a-InGaO (In:Ga = 1:5), O atom (bonded to 1 In and 2 Ga; to 1 In and 1 Ga without the defect; 3.47 Å from the defect) at interstitial H (charge -1; as H on metal; nearest metals Ga at 1.7 Å, Ga at 1.8 Å, Ga at 2.7 Å, Ga at 3.2 Å and Ga at 3.2 Å) / LAK on r2SCAN geometries (remark: such values missed their lab check; a learned potential made the glass; usually not the lowest form at this charge) / ¹⁷O QCC (C_Q) 5.24 MHz
a-InZnO (In:Zn = 1:2), O atom (bonded to 3 In and 1 Zn; 4.00 Å from the defect) at an O vacancy holding two H (charge +2; as one H on metal and a hydroxyl; the missing O was bonded to 1 In and 3 Zn; nearest metals Zn at 1.9 Å, Zn at 2.0 Å, In at 2.2 Å, Zn at 2.2 Å and Zn at 2.8 Å) / LAK on r2SCAN geometries (remark: such values missed their lab check; a learned potential made the glass) / ¹⁷O QCC (C_Q) 2.75 MHz
a-InZnO (In:Zn = 5:1), O atom (bonded to 2 In and 2 Zn at 1.97 to 2.16 Å), non-defective cell, melt-quench realization 4 / LAK on r2SCAN geometries (remark: such values missed their lab check; a learned potential made the glass) / ¹⁷O QCC (C_Q) -1.37 MHz
amorphous In-Ga-Zn-O (In:Ga:Zn = 1:2:1), O atom (bonded to 1 In and 2 Ga at 1.84 to 2.18 Å), non-defective cell, melt-quench realization 7 / LAK on r2SCAN geometries (remark: such values missed their lab check; a learned potential made the glass) / ¹⁷O QCC (C_Q) 4.35 MHz
a-InZnO (In:Zn = 1:5), O atom (bonded to 2 In and 1 Zn; to 2 In and 2 Zn without the defect; 1.55 Å from the defect) at interstitial H (charge +1; as a hydroxyl; nearest metals Zn at 2.3 Å, Zn at 2.4 Å, Zn at 2.5 Å, Zn at 2.6 Å and Zn at 3.1 Å) / r2SCAN (remark: such values missed their lab check; a learned potential made the glass) / ¹⁷O QCC (C_Q) 2.84 MHz / EFG tensor asymmetry 0.20
a-GaZnO (Ga:Zn = 1:1), O atom (bonded to 1 Ga and 3 Zn; 3.00 Å from the defect) at an O vacancy with one H 4.0 Å away (charge -1; as H on metal; the missing O was bonded to 2 Ga and 2 Zn; the metals nearest to the vacant site are Ga at 1.3 Å, Zn at 1.8 Å, Zn at 2.1 Å, Zn at 3.2 Å and Zn at 3.4 Å) / LAK on r2SCAN geometries (remark: such values missed their lab check; a learned potential made the glass; metals trap two of the electrons) / ¹⁷O QCC (C_Q) 3.60 MHz
amorphous In-Ga-Zn-O (In:Ga:Zn = 3:1:1), O atom (bonded to 3 In and 1 Ga at 2.07 to 2.57 Å), non-defective cell, melt-quench realization 7 / r2SCAN with semicore states (remark: such values missed their lab check; a learned potential made the glass; the sign means little, as η is near 1) / ¹⁷O QCC (C_Q) 3.16 MHz
amorphous In-Ga-Zn-O (In:Ga:Zn = 1:4:1), O atom (bonded to 1 In and 3 Ga at 1.84 to 2.50 Å), non-defective cell, melt-quench realization 5 / LAK on r2SCAN geometries (remark: such values missed their lab check; a learned potential made the glass) / ¹⁷O QCC (C_Q) 2.74 MHz
amorphous Ga2O3, O atom (bonded to 3 Ga at 1.83 to 1.89 Å) (the highest in coupling of 3 such), non-defective cell, melt-quench realization 6 / r2SCAN with semicore states (remark: such values missed their lab check; a learned potential made the glass) / ¹⁷O QCC (C_Q) 6.78 MHz
amorphous In-Ga-Zn-O (In:Ga:Zn = 2:1:3), O atom (bonded to 1 In, 1 Ga and 2 Zn at 1.89 to 2.28 Å), non-defective cell, melt-quench realization 4 / LAK on r2SCAN geometries (remark: such values missed their lab check; a learned potential made the glass; the sign means little, as η is near 1) / ¹⁷O QCC (C_Q) -2.17 MHz
amorphous In-Ga-Zn-O (In:Ga:Zn = 1:1:2), O atom (bonded to 2 In and 2 Zn at 1.91 to 2.24 Å), non-defective cell, melt-quench realization 7 / r2SCAN with semicore states (remark: such values missed their lab check; a learned potential made the glass) / ¹⁷O QCC (C_Q) -1.92 MHz
a-GaZnO (Ga:Zn = 5:1), O atom (bonded to 3 Ga at 1.88 to 2.01 Å), non-defective cell, melt-quench realization 4 / r2SCAN with semicore states (remark: such values missed their lab check; a learned potential made the glass) / ¹⁷O QCC (C_Q) 5.90 MHz
amorphous In-Ga-Zn oxide (In:Ga:Zn = 1:3:2), O atom (bonded to 3 Ga at 1.80 to 2.10 Å), defect-free, quenched sample 6 / LAK on r2SCAN geometries (remark: such values missed their lab check; a learned potential made the glass) / ¹⁷O QCC (C_Q) 5.17 MHz
amorphous In-Ga-Zn-O (In:Ga:Zn = 3:2:1), O atom (bonded to 2 In, 1 Ga and 1 Zn at 1.88 to 2.44 Å), non-defective cell, melt-quench realization 5 / r2SCAN with semicore states (remark: such values missed their lab check; a learned potential made the glass) / ¹⁷O QCC (C_Q) -3.46 MHz
amorphous In-Ga-Zn-O (In:Ga:Zn = 4:1:1), O atom (bonded to 3 In and 1 Zn; 2.94 Å from the defect) at an O vacancy (charge +2; the missing O was bonded to 3 In and 2 Zn; nearest metals In at 2.3 Å, Zn at 2.5 Å, In at 2.5 Å, Zn at 2.5 Å and In at 2.6 Å) / HSE06 on r2SCAN geometries (remark: such values missed their lab check; a learned potential made the glass; includes a lasting rearrangement of the glass) / ¹⁷O QCC (C_Q) -2.57 MHz
InGaZnO4 (amorphous, low density, 5.24 g/cm³), O atom (bonded to 2 In and 2 Zn; 2.85 Å from the defect) at interstitial H (charge +1; as a hydroxyl; nearest metals Ga at 2.4 Å, In at 2.6 Å, Zn at 2.7 Å, Ga at 2.9 Å and Zn at 3.4 Å) / HSE06 on r2SCAN geometries (remark: such values missed their lab check; a learned potential made the glass) / ¹⁷O QCC (C_Q) -1.99 MHz